We ran rev-vdW-DF2 on F adatom on Ir(111) already carrying 23.3 B atoms/nm² (1.03 nm² cell) (remark: the search may have missed a lower arrangement of the layer) and found that its nearest surface B distance from adsorbate F is 1.34 angstrom.